According to r²SCAN, an O vacancy near the interface of Al2SiO5 on GaN(0001) (3.3 Å into the amorphous Al2SiO5 from interface 2, the N face, (000-1), of GaN against Al2SiO5, at a site bonded to 1 Al + 1 Si, Fermi level at the VBM of GaN, against O2 molecules) (remark: one site in one model; a nearby site is lower; a lower state of another sort isn't counted; not checked against measurements) has a formation energy (charge +1) of 4.74 eV.
According to r2SCAN+rVV10, an Al atom (in C2H6AlO; bonded to O and C, and to 2 O of the surface) of the adsorbed product of the step O-AlEt2* + H2O → O-AlEt(OH)* + C2H6 (earlier: AlEt3 monomer binds at O-H and loses Et as C2H6) on OH-terminated amorphous Ta2O5 (4.7 OH nm⁻²) (0.79 nm⁻² coverage) (remark: one small patch, and a learned potential made the glass; the surface is metastable, as it has a lower form; the product may have lower forms) has a bond length Al-O of 1.72 Å, a bond length Al-C of 1.96 Å, a shortest bond length Al-O (to the surface) of 1.79 Å, a longest bond length Al-O (to the surface) of 1.87 Å and a height above the adsorbate-free surface's top heavy atom of -0.6 Å.
At the r2SCAN+rVV10//rev-vdW-DF2 level, CCCC(CF3)O* → CCCC(CF2)O* + F* on Al/Cu-terminated θ-CuAl2(101) (remark: the same calculation in rev-vdW-DF2 missed its lab check; the surface itself rearranges) shows an activation barrier from the adsorbed reactant of 0.49 eV.
According to r²SCAN, an O atom (bonded to 2 Ga and 1 Zn; to 2 Ga and 2 Zn without the defect; 3.51 Å from the defect) at interstitial H (charge +1; as a hydroxyl; nearest metals Zn at 2.4 Å, Zn at 2.4 Å, Zn at 2.4 Å, Zn at 2.6 Å and In at 2.7 Å) in amorphous indium gallium zinc oxide with an atomic ratio of In:Ga:Zn = 1:1:4 (remark: not checked against measurements; a learned potential made the glass; includes a lasting rearrangement of the glass; without the cell's charged background, about 0.2 eV higher per unit of positive charge; with the core hole its sign may differ) has an initial-state O 1s binding-energy shift (relative to its element's mean in the defect-free film) of 0.35 eV and an initial-state O 1s binding-energy shift (relative to the same atom without the defect) of 0.42 eV.
According to BEEF-vdW on rev-vdW-DF2 geometries, an ordered monolayer of the carboxylic acid C19H38O2 (R-COOH → RCOO* + ½ H2, R = octadecyl) on bare Co(0001) (4.76 molecules per nm², 1 per cell) (remark: not checked against measurements; uncertain by about 0.2 μB) has a change in the ferromagnetic slab's spin moment on coating of 0.0 μB per molecule.
According to r2SCAN+rVV10, a substrate-free ZrO2 film 6 cation layers thick, cut parallel to the (101) plane of the tetragonal P42/nmc crystal (indexed on a 3.6 × 3.6 × 5.2 Å cell, with 2 H2O taken up on each face, doped with 1 Si for Zr per 45 Å² cell, dopants in the outermost cation layer) (remark: this method missed its lab check) has a segregation energy from the film's middle (negative if favorable) of -0.677 eV per Si.
According to HSE06, V_O + 2 F near the a-Al2O3/a-SiO2 interface (depth in a-SiO2 = 1.7 Å, relative to interface 1) (remark: one site in one model) has a net spin moment (charge state 0) of 0.00 μB.
At the LDA on r2SCAN+rVV10 geometries level, an unsupported 8-cation-layer (011) slab cleaved from ferroelectric o-Hf0.5Zr0.5O2 (Pca21) (3 HCl adsorbed for every 37 Å² of each face, alternately stacked Hf and Zr planes, polar direction parallel to c) (remark: not checked against measurements; it may have no barrier to the lower form; some molecules are loosely bound and turn easily; sensitive to the arrangement of H; only metastable) shows a vacuum level at the polarization's positive face minus that at its negative face of -0.53 eV.
At the harmonic transition-state theory on r2SCAN+rVV10//rev-vdW-DF2 level, the SiH2I2* → SiH2I* + I* step on Co/Si-terminated CoSi(100) carrying 3.2 preadsorbed N,N'-dimethylacetamidinate (Me-amd) ligands per nm² (1.56 nm² cell, Me-amd: N,N'-dimethylacetamidinate) (remark: the same calculation in rev-vdW-DF2 missed its lab check on clean surfaces' barriers; it may split as it lands; the layer has a lower arrangement that the search missed; the saddle has no imaginary mode on a rigid slab; the saddle is mainly another motion than the bond's breaking; the slab's lower magnetic state isn't used) shows a log10 of the forward rate constant in s⁻¹ (200 °C) of 8.5, a log10 of the forward rate constant in s⁻¹ (300 °C) of 9.1 and a log10 of the forward rate constant in s⁻¹ (400 °C) of 9.5.
At the r2SCAN on r2SCAN+rVV10 geometries level, an F atom (bonded to 2 Zn of the surface) of reacted NF3 (split into FN (on O) and 2 × F (on Zn)) on bare wurtzite ZnO(10-10) (coverage 0.75 per nm²) (remark: other products may be lower) shows a Bader charge of F (ground state) of -0.74 e, a Bader charge of F (with the core hole, counting its charge) of -0.01 e and an adsorbate's gain of Bader electrons with the core hole (which overstates the charge transfer) of 0.26.
According to HSE06 on r2SCAN geometries, an O atom (bonded to 1 In and 2 Ga; 2.17 Å from the defect) at interstitial H (charge -1; as H on metal; nearest metals In at 1.7 Å, Ga at 2.5 Å, Ga at 3.1 Å, Ga at 3.1 Å and In at 3.2 Å) in amorphous indium gallium zinc oxide with an atomic ratio of In:Ga:Zn = 1:2:1 (remark: such values missed their lab check; a learned potential made the glass; usually not the lowest form at this charge) has a quadrupole coupling C_Q of ¹⁷O of 6.20 MHz.
According to ωB97M-V/SMD//B3LYP-D4, the aqueous cleavage of the In-O bond of In(OH)2(H2O)-OSn(OH)3 (a cluster model of an oxide of In, Ga, Zn or Sn, such as IGZO or ITO) by HF with H3O⁺ (3 further explicit waters, etchant at 1 mol/L, its parts already together, a path on which the metal first binds the new group) (remark: this method missed its lab check; the change with temperature is unreliable; the metal has fewer neighbors than in many solids, so may react far more easily than its film; the metal may hold too few waters; ωB97M-V's barriers on metals are below measured ones; forms with a further bridge, which can be much lower, were left out) has a Gibbs energy barrier at 80 °C (largest rise from the reactants or any minimum reached first) of 46.4 kJ/mol and a log10 of the Eyring rate per bond in s⁻¹ (80 °C, 1 mol/L of preassociated etchant) of 6.0.
According to RPBE ΔSCF on r2SCAN+rVV10 geometries, a Cl atom (bonded to Al, and to Cu of the surface; Cl-Al 2.20 Å, Cl-surface Cu 2.60 Å) of intact adsorbed Al2Cl6 on uncovered (111) face of copper (1.14 nm⁻² coverage) (remark: its lab check passed, but had no case like this; partly dissociated, with a bond stretched by over 18%; at best metastable, as a reacted form is lower) has a core-level Cl 2p3/2 binding energy (from the Fermi level, calibrated to one measured line) of 198.56 eV.
According to rev-vdW-DF2, the reaction H2O* → OH* + H* on Ru(0001) precovered with 0.6 cymene per nm² (1.59 nm² cell, cymene: p-cymene) (remark: this method missed its lab check on clean surfaces' barriers) has an activation barrier from the adsorbed reactant of 0.62 eV and a reverse activation barrier from the separately adsorbed products of 1.09 eV.
According to r2SCAN+rVV10, O2* on m-ZrO2(001) fluorinated with 7.5 bridging F per nm² (not dissociated, surface concentration 0.93E14 cm-2) has a shortest bond from adsorbate O to surface Zr of 2.69 Å and a largest change in O-O bond length on adsorption of -0.001 Å.
According to B3LYP-D4/C-PCM, the second transition state in the aqueous cleavage of the Si-Si bond of Si(OH)2-Si on an edge of a ten-atom cage cut from silicon and capped with H, as on a (100) face (a cluster model of silicon) by HF with H3O⁺ (3 further explicit waters, etchant at 1 mol/L, its parts already together, associative path; at this point: Si-Si breaks and 3 H transfers) has a Si-Si distance (bond to the leaving group) of 3.515 Å and a magnitude of the imaginary frequency of 77 cm-1.